Relaxed structures from a DFT study of an ordered monolayer of the sulfonic acid C8H18O3S (R-SO3H → RSO3* + ½ H2, R = octyl) on bare NiAl(110)

They can include metastable forms, forms that only their symmetry keeps from distorting, and reference structures, such as a clean host or a free molecule. Many lattices were held, and may come from another functional. Learned potentials proposed many of the starting structures, and made any amorphous part.

A slab (8 Al, 8 C, 17 H, 8 Ni, 3 O and 1 S atoms), relaxed in rev-vdW-DF2 with the first 8 atoms held:
45
Lattice="-2.8575 4.0411 0 -2.8575 -4.0411 0 0 0 36" pbc="T T F"
Ni -2.857 -2.02 1
Al -4.286 0 1
Al -1.429 0 1
Ni -2.857 2.021 1
Al -1.429 -2.021 3.021
Ni -2.857 0 3.021
Ni 0 0 3.021
Al -1.429 2.021 3.021
Al -4.287 0.003 5.016
Al -1.429 0.001 5.02
Ni -2.856 2.022 5.042
Ni -2.859 -2.018 5.114
Ni -2.863 0.022 6.896
Ni -2.855 4.036 6.897
Al -4.275 2.035 7.38
Al -1.444 2.031 7.388
O -4.094 -2.047 9.302
O -1.626 -2.021 9.29
S -2.854 -2.244 10.136
O -2.84 -3.508 10.829
H -3.081 -0.002 10.759
C -2.846 -0.918 11.326
H -1.801 -0.852 11.673
H -1.987 2.715 12.02
C -3.838 -1.192 12.452
H -4.019 0.912 12.938
H -3.569 -2.135 12.959
C -3.873 -0.048 13.467
H -0.243 -0.288 13.961
H -2.894 0.026 13.983
C -4.988 -0.238 14.495
H -2.01 2.821 14.994
H -2.302 -2.192 15.057
C -5.05 0.864 15.553
H -1.437 0.611 16
H -4.086 0.907 16.098
C -0.476 0.664 16.551
H -0.361 -0.32 17.047
H -3.544 -1.301 17.121
C -3.424 -2.283 17.616
H -2.682 1.48 18.074
H -2.466 -2.229 18.167
C -1.714 1.529 18.6
H -1.586 0.576 19.141
H -1.778 2.335 19.348

A slab (8 Al, 8 C, 17 H, 8 Ni, 3 O and 1 S atoms), relaxed in rev-vdW-DF2 with the first 8 atoms held:
45
Lattice="-2.8575 4.0411 0 -2.8575 -4.0411 0 0 0 36" pbc="T T F"
Ni -2.857 -2.02 1
Al -4.286 0 1
Al -1.429 0 1
Ni -2.857 2.021 1
Al -1.429 -2.021 3.021
Ni -2.857 0 3.021
Ni 0 0 3.021
Al -1.429 2.021 3.021
Al -4.287 -0.003 5.022
Al -1.43 -0.005 5.013
Ni -2.856 2.017 5.04
Ni -2.859 -2.025 5.115
Ni -2.85 0.001 6.897
Ni -2.869 4.016 6.896
Al -4.276 1.999 7.382
Al -1.446 2.01 7.384
O -4.102 -1.991 9.299
O -1.634 -2.041 9.294
S -2.862 -1.806 10.137
O -2.839 -0.541 10.83
H -0.255 -0.003 10.76
C -2.863 -3.132 11.328
H -4.674 0.83 11.667
H -1.993 1.344 12.044
C -0.986 1.188 12.464
H -1.201 -0.917 12.926
H -3.553 -1.922 12.98
C -1.031 0.033 13.467
H -0.048 -0.068 13.971
H -3.111 0.258 13.987
C -2.133 0.226 14.508
H -2.017 1.216 14.991
H -2.216 -1.857 15.106
C -2.163 -0.859 15.583
H -4.282 -0.75 15.995
H -1.208 -0.845 16.143
C -3.329 -0.696 16.558
H -3.297 0.319 16.997
H -3.356 -2.746 17.249
C -3.349 -1.729 17.684
H -2.637 2.37 18.074
H -2.41 -1.652 18.262
C -4.544 -1.557 18.622
H -4.546 -0.555 19.079
H -1.677 1.743 19.436

A slab (8 Al, 8 C, 17 H, 8 Ni, 3 O and 1 S atoms), relaxed in rev-vdW-DF2 with the first 8 atoms held:
45
Lattice="-2.8575 4.0411 0 -2.8575 -4.0411 0 0 0 36" pbc="T T F"
Ni -2.857 -2.02 1
Al -4.286 0 1
Al -1.429 0 1
Ni -2.857 2.021 1
Al -1.429 -2.021 3.021
Ni -2.857 0 3.021
Ni 0 0 3.021
Al -1.429 2.021 3.021
Al -4.286 -0.004 5.022
Al -1.429 -0.004 5.014
Ni -2.858 2.017 5.046
Ni -2.858 -2.026 5.114
Ni -2.849 -0.001 6.897
Ni -2.866 4.014 6.895
Al -4.273 1.997 7.375
Al -1.443 2.006 7.386
O -4.09 -1.999 9.298
O -1.623 -2.044 9.286
S -2.847 -1.767 10.121
O -2.825 -0.469 10.748
H -0.162 0.06 10.8
C -2.853 -3.048 11.364
H -4.682 0.977 11.764
H -2.012 1.503 11.943
C -1.063 1.228 12.436
H -1.257 0.249 12.908
H -3.376 -0.809 13.067
C -3.575 -1.794 13.522
H -2.644 -2.098 14.04
H -2.788 2.634 14.002
C -1.853 2.372 14.538
H -2.042 1.386 15.005
H -4.267 0.354 15.166
C -4.457 -0.633 15.632
H -0.825 -0.251 16.071
H -3.529 -0.894 16.179
C -2.757 3.526 16.622
H -2.95 2.536 17.078
H -2.334 -2.54 17.272
C -2.522 -3.529 17.729
H -1.769 0.868 18.179
H -4.455 0.249 18.278
C -0.835 0.609 18.707
H -1.003 -0.353 19.221
H -3.52 -2.665 19.478

A slab (20 Al, 16 C, 34 H, 20 Ni, 6 O and 2 S atoms), relaxed in rev-vdW-DF2 with the first 20 atoms held:
98
Lattice="-8.5724 8.0821 0 -2.8575 -4.0411 0 0 0 36" pbc="T T F"
Ni -2.857 -2.02 1
Al -4.286 0 1
Al -1.429 0 1
Ni -8.572 2.021 1
Ni -5.715 2.021 1
Ni -2.858 2.021 1
Al -10.001 4.041 1
Al -7.144 4.041 1
Al -4.286 4.041 1
Ni -8.572 6.062 1
Al -4.286 -2.021 3.021
Al -1.429 -2.021 3.021
Ni -5.715 0 3.021
Ni -2.857 0 3.021
Ni 0 0 3.021
Al -7.144 2.021 3.021
Al -4.286 2.021 3.021
Ni -8.572 4.041 3.021
Ni -5.715 4.041 3.021
Al -7.144 6.062 3.021
Al -4.289 -0.002 5.019
Al -1.435 0.002 5.047
Ni -8.55 2.019 5.033
Ni -2.861 2.019 5.034
Al -9.993 4.033 5.017
Al -7.144 4.043 5.024
Al -4.284 4.034 5.048
Ni -8.586 6.057 5.025
Ni -2.867 -2.021 5.138
Ni -5.708 2.017 5.138
Ni -5.685 -0.03 6.923
Ni -2.898 0.023 6.922
Ni -11.397 4.036 6.901
Ni -8.57 4.028 6.925
Ni -5.74 4.027 6.916
Al -7.141 6.052 7.166
Al -9.958 6.076 7.314
Al -4.296 -2.04 7.423
Al -7.184 1.984 7.366
Al -4.28 2.026 7.456
O -1.508 -1.988 9.205
O -3.972 -2.078 9.333
O -7.05 2.019 9.257
O -4.588 2.147 9.358
H -8.315 7.694 9.972
S -2.693 -2.111 10.136
S -5.864 2.206 10.174
H -5.667 -0.089 10.516
C -11.159 4.343 10.834
O -5.962 3.396 10.981
H -9.007 4.298 11.108
O -2.655 -1.115 11.174
C -5.862 0.755 11.203
H -0.672 0.166 11.39
H -6.899 0.668 11.567
H -6.996 6.038 11.593
C -9.923 4.167 11.712
H -3.829 0.976 11.896
C -4.835 0.836 12.328
C -9.921 2.782 12.37
H -4.806 -1.316 12.469
H -9.915 4.948 12.494
H -7.81 2.75 12.854
H -8.029 6.666 12.89
H -5.049 1.711 12.968
C -4.852 -0.453 13.156
C -8.778 2.62 13.373
H -5.856 4.496 13.37
H -2.748 -0.305 13.582
H -5.811 -0.54 13.7
H -3.531 -2.689 13.966
C -3.678 -0.542 14.131
H -8.833 3.44 14.116
C -5.951 5.319 14.104
H -6.943 5.186 14.579
H -6.729 1.32 14.71
C -3.533 -1.924 14.769
H -3.777 0.23 14.92
H -1.38 -1.87 14.955
H -4.749 3.031 15.145
C -7.722 1.151 15.172
H -4.418 -2.148 15.396
H -10.727 3.853 15.459
C -2.259 -2.073 15.601
H -7.845 1.959 15.918
C -4.866 3.842 15.89
C -10.675 4.631 16.245
H -2.237 -1.296 16.389
H -5.854 3.679 16.358
H -8.496 4.634 16.374
H -5.628 -0.168 16.501
H -2.964 -3.641 16.912
C -6.626 -0.31 16.949
C -9.372 4.486 17.03
H -3.779 2.749 17.447
H -9.281 3.49 17.491
H -6.75 0.462 17.727
H -9.31 5.237 17.835

A slab (20 Al, 16 C, 34 H, 20 Ni, 6 O and 2 S atoms), relaxed in rev-vdW-DF2 with the first 20 atoms held:
98
Lattice="2.8575 8.0821 0 -5.7149 4.0411 0 0 0 36" pbc="T T F"
Ni -2.857 2.021 1
Ni 0 2.021 1
Al -4.286 4.041 1
Al -1.429 4.041 1
Al 1.429 4.041 1
Ni -2.857 6.062 1
Ni 0 6.062 1
Al -1.429 8.082 1
Al 1.429 8.082 1
Ni -2.858 10.103 1
Ni 0 0 3.021
Al -1.429 2.021 3.021
Ni -2.857 4.041 3.021
Ni 0 4.041 3.021
Al -4.286 6.062 3.021
Al -1.429 6.062 3.021
Al 1.429 6.062 3.021
Ni -2.857 8.082 3.021
Ni 0 8.082 3.021
Al -1.429 10.103 3.021
Al -4.28 4.047 5.021
Al -1.425 4.046 5.03
Ni -2.864 6.064 5.009
Ni 0.007 6.064 5.011
Al -4.283 8.085 5.024
Al -1.438 8.082 5.029
Al 1.424 8.084 5.03
Ni -2.862 2.023 5.089
Ni 0.007 2.028 5.106
Ni -2.86 10.102 5.112
Ni -5.699 4.052 6.888
Ni -2.868 4.078 6.915
Ni 0.034 4.071 6.916
Ni -2.888 8.072 6.924
Ni -0.012 8.069 6.91
Al -1.435 6.071 7.176
Al -1.448 2.038 7.286
Al -1.406 10.114 7.341
Al 1.414 6.09 7.431
Al -4.271 6.066 7.495
O -1.424 1.961 9.179
O 1.779 6.139 9.345
O -1.492 10.105 9.26
H 0.101 4.341 9.385
O -4.695 5.899 9.393
S -0.266 2.209 10.112
S -2.697 9.66 10.052
H -2.334 4.306 10.2
O -2.733 8.244 10.331
C -0.203 3.958 10.38
H -1.36 5.704 10.638
C -1.492 4.623 10.844
H 0.642 4.096 11.072
H -2.413 11.612 11.314
O -0.425 1.5 11.355
C -2.619 10.567 11.584
H 0.958 6.689 11.684
H -3.788 5.359 12.069
H -1.751 10.139 12.117
C -1.848 4.447 12.324
C 1.783 6.402 12.359
H -2.197 3.414 12.514
H -2.525 6.48 12.562
H 1.618 5.352 12.66
C -2.916 5.459 12.739
H -0.941 4.582 12.946
H -0.393 7.555 13.341
H 2.053 8.329 13.289
C 1.736 7.317 13.587
H 0.422 2.267 13.844
C -3.387 5.343 14.187
C 0.322 7.394 14.172
H -3.81 4.333 14.36
H 2.453 6.969 14.354
H -4.01 7.406 14.371
C -4.438 6.398 14.542
H 0.043 6.425 14.63
H 0.439 9.477 14.713
H -2.523 5.436 14.875
H -1.982 8.741 14.857
C 0.145 8.521 15.189
H -1.15 3.251 15.632
C -1.286 8.639 15.715
C 0.768 2.27 15.981
H 0.84 8.377 16.039
H -1.238 10.756 16.149
H 0.339 1.265 16.155
H 0.141 4.35 16.168
H -1.572 7.697 16.223
C -0.278 3.339 16.301
H 2.063 5.943 16.408
H -4.092 6.403 16.677
C -1.491 9.814 16.672
C -2.914 9.895 17.223
H -0.642 3.262 17.338
H -0.772 9.731 17.508
H -3.169 8.99 17.798
H -3.045 10.763 17.888

A slab (20 Al, 16 C, 34 H, 20 Ni, 6 O and 2 S atoms), relaxed in rev-vdW-DF2 with the first 20 atoms held:
98
Lattice="2.8575 8.0821 0 -5.7149 4.0411 0 0 0 36" pbc="T T F"
Ni -2.857 2.021 1
Ni 0 2.021 1
Al -4.286 4.041 1
Al -1.429 4.041 1
Al 1.429 4.041 1
Ni -2.857 6.062 1
Ni 0 6.062 1
Al -1.429 8.082 1
Al 1.429 8.082 1
Ni -2.858 10.103 1
Ni 0 0 3.021
Al -1.429 2.021 3.021
Ni -2.857 4.041 3.021
Ni 0 4.041 3.021
Al -4.286 6.062 3.021
Al -1.429 6.062 3.021
Al 1.429 6.062 3.021
Ni -2.857 8.082 3.021
Ni 0 8.082 3.021
Al -1.429 10.103 3.021
Al -4.281 4.041 4.994
Al -1.417 4.032 5.046
Ni -2.87 6.055 4.995
Al -1.429 8.074 4.99
Al 1.425 8.08 5.039
Al 1.418 4.035 5.067
Ni 0.011 6.046 5.084
Ni -2.84 10.098 5.103
Ni -0.009 10.097 5.057
Ni 0.001 2.029 5.151
Ni -2.9 4.011 6.901
Ni -5.651 4.051 6.887
Ni -2.8 8.096 6.9
Ni -0.068 8.065 6.917
Ni -0.019 4.04 7.001
Al -1.482 6.069 7.135
Al -1.495 1.929 7.296
Al 1.444 6.113 7.268
Al -4.2 6.033 7.363
Al -1.407 10.108 7.471
O -0.177 4.214 9.079
O 1.623 6.091 9.158
O -1.255 2.02 9.3
O -4.526 6.219 9.39
O -1.657 10.198 9.452
S -0.091 2.886 9.7
S -2.972 9.985 10.143
H 2.471 8.212 10.549
O -3.034 8.768 10.924
H 0.332 6.909 11.144
H -1.421 4.945 11.161
C 2.447 7.336 11.216
H -2.357 3.455 11.329
C -0.213 3.177 11.451
H 0.719 3.716 11.697
C -1.478 3.997 11.725
H -0.214 2.195 11.949
C 1.089 7.167 11.906
H 0.506 9.244 11.902
H -2.426 11.423 11.927
H 1.146 6.319 12.612
H -1.466 7.928 12.623
C 0.629 8.427 12.638
H -2.893 6.057 12.908
H -3.806 4.549 12.991
C -1.677 4.291 13.211
C -2.957 5.094 13.449
C -0.698 8.21 13.366
H 1.402 8.753 13.363
H -1.223 10.304 13.431
H -0.806 4.85 13.604
H -1.722 3.344 13.782
H -3.27 8.944 14.03
H -0.6 7.362 14.069
C -1.173 9.445 14.129
H -4.595 7.031 14.631
H 0.307 1.42 14.652
C -2.536 9.26 14.797
H -3.118 11.337 14.754
C -3.269 5.341 14.924
H -0.424 9.721 14.897
C -4.606 6.049 15.141
H -2.455 5.935 15.383
H -3.281 4.373 15.461
H 0.558 5.938 15.467
H -2.478 8.431 15.528
C -3.044 10.521 15.496
C 1.32 6.287 16.184
H -2.294 10.854 16.239
H -0.7 3.807 16.326
H -1.416 2.18 16.384
C 0.751 2.201 16.615
H 0.954 7.224 16.634
C -0.63 2.823 16.817
H 1.386 5.533 16.986
H -4.918 5.264 17.129
H -4.194 6.875 17.095
H -0.863 2.962 17.884
